At the DD-PBE0 on HSE06 geometries level, a Rh-for-Hf substitution (RhHf) in monoclinic HfO₂ [P2₁/c, no. 14] (charge state -2, total spin 1/2, approximate point group C1) shows a net spin on all the Hf atoms of 0.01 electrons, a net spin on all the O atoms of 0.18 electrons and a net spin on all the Rh atoms of 0.81 electrons. At the GGA-PBEsol level, polar orthorhombic (Pca21) Hf0.5Zr0.5O2 with Y on 3.12% of the cation sites and P on 3.12% of the cation sites (stress-free, one quasi-random Hf15Zr15YPO64 cell, lowest unconstrained path found for polarization reversal in 32 formula units) (remark: not checked against measurements; its saddle is one of uniform reversal) shows a switching barrier of 19.5 meV per formula unit. According to r2SCAN+rVV10, the band of the antisymmetric deformation of CH3 bonded to N (the higher in wavenumber of 2 such; 2 modes per cell) at the reacting site after the step SiMe3(NMe2) → SiMe3* + NMe2* on Mo(110) with no preadsorbed species (in-plane cell area of 1.1 nm²) (remark: not checked against measurements; the product may have lower forms) has an infrared intensity (per cell, field normal to the surface) of 6.5 km/mol. At the PBEsol on rescaled r2SCAN geometries level, a freestanding 3.1 nm thick membrane with (110) surface orientation, made of ScAl [Pm3̄m, no. 221] (13-atomic-layer-thick film) shows a density of states at the Fermi level of 0.461 states/(eV atom). According to ωB97X-D3(BJ), gaseous VO(CH3N(CH3)NH)Cl2 has a dipole moment of 6.93 D. According to r²SCAN, a freestanding 0.68 nm thick membrane with (112) surface orientation, made of NbAs [I4₁md, no. 109] (6-atomic-layer slab with inequivalent surfaces, ordered F overlayer adsorbed on the Nb-terminated top at a coverage of 3.2 atoms nm⁻², current in the [111̄] direction at 300 K) (remark: not checked against measurements; magnetic here, unlike the bulk, perhaps spuriously; functionals differ widely on its moments; very sensitive to the Fermi level; for the clean film: gapped, so only thermal carriers conduct and the value is very unsure) has a ratio to the clean film's ballistic conductance (along the same crystal direction) of 1.36. At the r²SCAN level, a vacancy of Ga in zinc-blende GaSb [F-43m] (charge -3) shows a Bader charge of Sb (mean over 4 atoms 2.3 Å from the defect's centre) of -0.20 e and a Bader charge of Ga (mean over 12 atoms 4.2 Å from the defect's centre) of 0.28 e. At the r²SCAN level, PtAl₂ [Fm3̄m, no. 225] (C1 (fluorite) structure, hydrostatic pressure held at 4 GPa, pulled along [111] with the remaining stresses relaxed to that hydrostatic state, stress and strain zeroed after pressurization) shows a distance between the Pt-Al neighbours that the load stretches most (at 12.5% tensile strain) of 2.702 Å.